Calculated properties

Task: estimate the DFT (r2SCAN) result for an O atom (bonded to 1 Ga and 2 Zn; 2.55 Å from the defect) at interstitial H (charge -1; as H on metal; nearest metals In at 1.9 Å, Ga at 2.0 Å, Zn at 2.6 Å, Ga at 3.1 Å and Zn at 3.4 Å) in amorphous InGaZnO4 (remark: not checked against measurements; a learned potential made the glass; usually not the lowest form at this charge; without the cell's charged background, about 0.2 eV higher per unit of positive charge; with the core hole its sign may differ).
Answer: initial-state contribution to the O 1s binding energy shift from the average over O atoms in the defect-free film -0.64 eV and initial-state ΔBE(O 1s) vs. the same atom without the defect 0.10 eV